Simulation summary

According to vdW-DF3-opt1, the point defect V_Au× (site 7 of 7) in SrPtAu₁₁ (P1̄, No. 2) (supercell size: 26 atoms, reference: pure elements) (remark: doubtful: it includes the strain energy of another functional's geometry) has a formation enthalpy of 0.62 eV.
According to rSCAN, the point defect V_Ge× (site 3 of 9) in Ge₉Si₇ (Cm, No. 8) (silicon-rich, 48 atoms/cell) (remark: doubtful: it includes the strain energy of another functional's geometry) has a formation enthalpy of 3.37 eV.
At the rMS-RPBEl level, a neutral Hg-on-Te antisite (site 4 of 5) in Hg7Se2Te5 (Cm) (42-atom cell, from the pure elements) (remark: doubtful: it includes the strain energy of another functional's geometry) shows a formation enthalpy of 1.47 eV.
At the HSE06+D3(BJ) level, the point defect Geᵢ× in LaGeI (P3̄m1, No. 164) (supercell size: 24 atoms, reference: pure elements) (remark: doubtful: it includes the strain energy of another functional's geometry) shows a formation enthalpy of 2.17 eV.
At the GGA-PBEsol level, the point defect Al_B× (site 1 of 3) in Ga₃Al₂B₃P₈ (P222, No. 16) (supercell size: 32 atoms, reference: pure elements) shows a formation enthalpy of -1.50 eV.
According to GGA-PBEsol, the point defect V_K× in CsKCdSn (Amm2, No. 38) (supercell size: 32 atoms, reference: pure elements) has a formation enthalpy of 0.96 eV.
According to rev-vdW-DF2, the point defect Te_Se× in BaTeSe₂ (C2/c, No. 15) (supercell size: 32 atoms, reference: pure elements) has a formation enthalpy of 0.41 eV.
According to LDA, the point defect V_Ge× in Ti₃Ir₂Ge₃ (P6̄2m, No. 189) (supercell size: 24 atoms, reference: pure elements) (remark: doubtful: it includes the strain energy of another functional's geometry) has a formation enthalpy of 2.71 eV.
According to MACE-MPA-0 (machine-learned potential), the point defect V_C× in SnSi₁₀C (Pm, No. 6) (supercell size: 48 atoms, reference: pure elements) has a formation enthalpy of -0.92 eV.
According to r²SCAN, the point defect Hᵢ× in La₄AsTe₇ (P4̄m2, No. 115) (supercell size: 24 atoms, reference: pure elements) has a formation enthalpy of 1.37 eV.
At the HSE level, the point defect Bi_Br× in CsSrBiBr₆ (P312, No. 149) (supercell size: 27 atoms, reference: pure elements) shows a formation enthalpy of 3.54 eV.
According to HSE, the point defect V_Nb× (4-fold site) in Nb₅Ge₂Sb (I4/mcm, No. 140) (supercell size: 32 atoms, reference: pure elements) (remark: doubtful: it includes the strain energy of another functional's geometry) has a formation enthalpy of 1.88 eV.
According to PET-OMAD-S (machine-learned potential), the point defect V_Sc× in Sc₂Ag₃ (I4/mmm, No. 139) (scandium-rich, 25 atoms/cell) has a formation enthalpy of 2.25 eV.
At the SOGGA level, the point defect V_Cu× (6-fold site) in Ag₇Cu₃ (R3̄m, No. 166) (copper-rich, 40 atoms/cell) (remark: doubtful: it includes the strain energy of another functional's geometry) shows a formation enthalpy of 1.43 eV.
At the r2SCAN+D3(BJ) level, the point defect V_F× in HfAsO₄F (C2/m, No. 12) (supercell size: 28 atoms, reference: pure elements) (remark: doubtful: it includes the strain energy of another functional's geometry) shows a formation enthalpy of 5.28 eV.
According to OFR2, the point defect V_F× (10-fold site) in SrPb₂F₆ (Immm, No. 71) (supercell size: 36 atoms, reference: pure elements) (remark: doubtful: it includes the strain energy of another functional's geometry) has a formation enthalpy of 5.40 eV.
According to r²SCAN, a neutral Bi-on-Yb antisite in YbBi2O4Br (P4/mmm) (32-atom cell, from the pure elements) (remark: doubtful: the result may have an error that comes from the set-up or the analysis) has a formation enthalpy of 2.73 eV.
According to TM, a neutral Ir-on-La antisite in La2IrAu3Al4 (P-4m2) (30-atom cell, from the pure elements) (remark: doubtful: it includes the strain energy of another functional's geometry) has a formation enthalpy of 4.59 eV.
According to BEEF-vdW, the point defect V_O× in Fischer's salt (K₃CoN₆O₁₂) (supercell size: 44 atoms, reference: pure elements) (remark: doubtful: it includes the strain energy of another functional's geometry) has a formation enthalpy of 1.84 eV.
According to r2SCAN+D3(BJ), the point defect V_P× (site 1 of 2) in Al₅P₂AsSb₂ (Cm, No. 8) (supercell size: 30 atoms, reference: pure elements) (remark: doubtful: it includes the strain energy of another functional's geometry) has a formation enthalpy of 4.27 eV.
At the GGA-PBEsol level, the point defect Pdᵢ× in SrPd₄Si₂ (P4₂/mnm, No. 136) (supercell size: 28 atoms, reference: pure elements) shows a formation enthalpy of 2.21 eV.
According to r²SCAN, a neutral H interstitial in Mg3HfNi4 (P4/mmm) (32-atom cell, from the pure elements) (remark: doubtful) has a formation enthalpy of -0.27 eV.
According to WC, the point defect V_Sn× (next to 2 Se and 4 Te) in Sn₂Ge₅Se₃Te₄ (P1, No. 1) (supercell size: 28 atoms, reference: pure elements) (remark: doubtful: it includes the strain energy of another functional's geometry) has a formation enthalpy of 1.40 eV.
According to GGA-PBEsol, the point defect V_Zn× in CaZr₂Zn₆ (P6/mmm, No. 191) (supercell size: 27 atoms, reference: pure elements) (remark: doubtful: the cell's symmetry or starting geometry may have kept it from a lower structure) has a formation enthalpy of 1.67 eV.
At the MS-B86bl level, a neutral Zn vacancy (site 1 of 4) in Cd2Zn4SeTe5 (P1) (24-atom cell, from the pure elements) (remark: doubtful: it includes the strain energy of another functional's geometry) shows a formation enthalpy of 2.22 eV.
At the PET-MAD-S 1.6 (machine-learned potential) level, the point defect Ru_V× (next to 2 Ru and 6 V) in V₇Ru (Im3̄m, No. 229) (ruthenium-rich, 32 atoms/cell) shows a formation enthalpy of -0.80 eV.
At the r2SCAN+SOC level, a neutral Sn vacancy in WMoSn (I4/mmm) (30-atom cell, from the pure elements) (remark: doubtful: it includes the strain energy of another functional's geometry) shows a formation enthalpy of 2.25 eV.
At the LDA level, the point defect V_Sn× (site 3 of 6) in Sn₃GeSi (Cm, No. 8) (supercell size: 30 atoms, reference: pure elements) (remark: doubtful: it includes the strain energy of another functional's geometry) shows a formation enthalpy of 2.53 eV.
According to LDA, the point defect V_Ti× (15-fold site) in Ti₁₀ZnSb₅ (C2, No. 5) (supercell size: 32 atoms, reference: pure elements) (remark: doubtful: it includes the strain energy of another functional's geometry) has a formation enthalpy of 1.92 eV.
According to HSE, the point defect V_Cd× (site 7 of 8) in Cd₈S₆SeTe (R3m, No. 160) (supercell size: 48 atoms, reference: pure elements) (remark: doubtful: it includes the strain energy of another functional's geometry) has a formation enthalpy of 4.69 eV.
According to HSE, the point defect Sc_Zr× in Sc₃ZrO (Pm3̄m, No. 221) (supercell size: 35 atoms, reference: pure elements) (remark: doubtful: it includes the strain energy of another functional's geometry) has a formation enthalpy of -0.31 eV.
According to GGA-PBEsol, the point defect V_Al× (site 2 of 2) in GaAl₃P₄ (Amm2, No. 38) (supercell size: 32 atoms, reference: pure elements) has a formation enthalpy of 5.02 eV.